First-principles data

r²SCAN gives a (121) slab of Au4Cr [I4/m] an E_vac − EF of 5.0 eV.
LDA predicts that the (100) surface of Ti6Ni16Ge7 [Fm-3m] (no spin) has an E_vac − EF of 5.0 eV.